First-principles data

1. La3Ag4Zn2 (C2/m): r2SCAN enthalpy of formation -0.3 eV/atom
2. NaTlCuI3 (P21/m): r2SCAN+rVV10 enthalpy of formation -0.8 eV/atom